Crystal; System; Theory; d_NN(Br–Al) at q = +2 [angstrom]; Distance of the Br atom from the lattice site, charge +2 [angstrom]; d_NN(Br–Al) at q = +1 [angstrom]; Distance of the Br atom from the lattice site, charge +1 [angstrom]; d_NN(Br–Al) at q = 0 [angstrom]; Distance of the Br atom from the lattice site, charge 0 [angstrom]
CuAu-I GaAlAs2; bromine-on-arsenic substitution, ordered phase of the alloy; DD-RSH-CAM; 2.62; 0.08; 2.56; 0.10; 2.55; 0.10